First-principles data

At the PBEsol ΔSCF on r2SCAN+rVV10 geometries level, a surface Hf atom (bonded to 4 O, and to O of the adsorbate; 0.9 Å below the adsorbate-free surface's top heavy atom) beside intact adsorbed iPrOH on bare (001) surface of monoclinic HfO₂ (coverage 0.95 per nm²) (remark: its lab check passed, but had no case like this; the surface is metastable, as it has a lower form; at best metastable, as a reacted form is lower; a bond of the surface opens; less sure for a transition metal in a compound) shows an EB(Hf 4f7/2) − EB(substrate Hf 4f7/2) of 0.27 eV.